Calculated properties

cubic IrSi2 [Fm-3m] by LDA => volume per atom 15 A^3/atom
monoclinic LaGaSe2 [P21], biaxial ε∥ = +1%, (001) plane by MACE-MPA-0 (machine-learned potential) => volume per atom 26 A^3/atom